Simulation summary

Sr8Al (I4/mmm) by r²SCAN => field gradient Vzz (Al) -1.27 ×10²¹ V/m², field gradient's asymmetry (Al) 0.00, quadrupole coupling size (Al) 4.51 MHz, highest NQR line (Al) 1.35 MHz
CuNa₂SiS₄ (I4̄, no. 82) by r²SCAN => field gradient Vzz (Cu) -7.98 ×10²¹ V/m², field gradient's asymmetry (Cu) 0.00, quadrupole coupling size (Cu) 42.4 MHz, highest NQR line (Cu) 21.2 MHz, field gradient Vzz (Si) 1.14 ×10²¹ V/m², field gradient's asymmetry (Si) 0.00
Mn₃CoMgO₈ (C2/m, no. 12) by r2SCAN+U => field gradient Vzz (Mg) -1.72 ×10²¹ V/m², field gradient's asymmetry (Mg) 0.16, quadrupole coupling size (Mg) 8.26 MHz, highest NQR line (Mg) 2.47 MHz, field gradient Vzz (Co) 14.0 ×10²¹ V/m², field gradient's asymmetry (Co) 0.14
TaSi (Immm, no. 71) by r²SCAN => field gradient Vzz (Ta) 10.9 ×10²¹ V/m², field gradient's asymmetry (Ta) 0.89, quadrupole coupling size (Ta) 833 MHz, highest NQR line (Ta) 163 MHz, field gradient Vzz (Si) -3.11 ×10²¹ V/m², field gradient's asymmetry (Si) 0.49
Mn₆ScCa₂Si₆ (I4/mmm, no. 139) by r²SCAN => field gradient Vzz (Ca) -0.56 ×10²¹ V/m², field gradient's asymmetry (Ca) 0.00, quadrupole coupling size (Ca) 0.554 MHz, highest NQR line (Ca) 0.119 MHz, field gradient Vzz (Sc) -1.58 ×10²¹ V/m², field gradient's asymmetry (Sc) 0.00
Li₂Sn₃P₄O₁₄ (P1̄, no. 2) by r²SCAN => field gradient Vzz (Li) 0.13 ×10²¹ V/m², field gradient's asymmetry (Li) 0.92, quadrupole coupling size (Li) 0.126 MHz, highest NQR line (Li) 0.071 MHz
Sr3CaBi2O9 (P-1) by r²SCAN => field gradient Vzz (Ca) -1.16 ×10²¹ V/m², field gradient's asymmetry (Ca) 0.61, quadrupole coupling size (Ca) 1.14 MHz, highest NQR line (Ca) 0.236 MHz
NaCo(SO4)F·2H2O (P21/m) by r2SCAN+U => field gradient Vzz (F) 6.79 ×10²¹ V/m², field gradient's asymmetry (F) 0.71